{"formula": "orthorhombic lithium cyanide", "sg": "Pnma", "xc": "r2SCAN", "energy offset between the first and second valence bands [eV]": 0.00}
{"formula": "rhombohedral B15 Ca1 K7 O30 Y2", "sg": "R32", "xc": "r2SCAN", "energy offset between the first and second valence bands [eV]": 0.02}
{"formula": "KIn4I5", "sg": "I4/m", "xc": "r2SCAN+rVV10", "energy offset between the first and second valence bands [eV]": 0.31}
{"formula": "HgBrF5", "sg": "C2/c", "xc": "r2SCAN+rVV10", "energy offset between the first and second valence bands [eV]": 0.28}
{"formula": "monoclinic C₁₆H₁₄BaO₈", "sg": "C2/c", "xc": "r2SCAN+rVV10", "energy offset between the first and second valence bands [eV]": 0.00}
{"formula": "rhombohedral Cs1 O12 Sb3 Zn4", "sg": "R3", "xc": "r2SCAN", "energy offset between the first and second valence bands [eV]": 0.00}
{"formula": "NaPb2ScCl8", "sg": "P2/m", "xc": "r2SCAN+rVV10", "energy offset between the first and second valence bands [eV]": 0.09}
{"formula": "orthorhombic Al1 B1 O4 Sr1", "sg": "Pccn", "xc": "r2SCAN", "energy offset between the first and second valence bands [eV]": 0.00}